Simulation summary

formula & symmetry & system & functional & result & experimental value \\
\hline
kotulskite (palladium monotelluride) & P6₃/mmc & +1.2% biaxial strain in the (10-10) plane & r2SCAN & unit-cell edge length c 5.805 Å; calculated density 8.867 g/cc; average nearest-neighbor distance 2.790 Å; shortest Te–neighbor distance in the first coordination shell 2.790 Å; longest Te bond length in the first coordination shell 2.826 Å; (10-10) out-of-plane strain -1.570 % & unstrained PdTe (NiAs type, P63/mmc): a = 4.13, c = 5.66 Å; unstrained PdTe (kotulskite, nickeline type, P63/mmc): density 9.18 g/cm³ \\
2H-tungsten(IV) selenide & - & +3% uniaxial strain along [11-20] & r2SCAN+D3(BJ) & unit-cell edge length c 13.01 Å; calculated density 9.045 g/cc; average nearest-neighbor distance 2.522 Å; shortest Se–neighbor distance in the first coordination shell 2.522 Å; longest Se bond length in the first coordination shell 2.547 Å; average lateral strain -0.575 % & unstrained WSe2 (2H, P63/mmc): a = 3.282, c = 12.937 Å; unstrained WSe2 (hexagonal, P63/mmc): density 9 g/cm³ \\
ZnNi₂Sc₃ & P4/mmm & +1.2% biaxial strain in the (100) plane & PBEsol & unit-cell edge length c 9.678 Å; calculated density 5.383 g/cc; average nearest-neighbor distance 2.738 Å; shortest Zn–neighbor distance in the first coordination shell 2.868 Å; longest Zn bond length in the first coordination shell 3.280 Å; (100) out-of-plane strain -1.127 % & - \\
LiIrBi2O6 & R3 & -2.4% biaxial strain in the (11-20) plane & r2SCAN & unit-cell edge length c 13.61 Å; calculated density 9.665 g/cc; average nearest-neighbor distance 2.042 Å; shortest O–neighbor distance in the first coordination shell 1.964 Å; longest O bond length in the first coordination shell 2.047 Å; (11-20) out-of-plane strain 1.859 % & - \\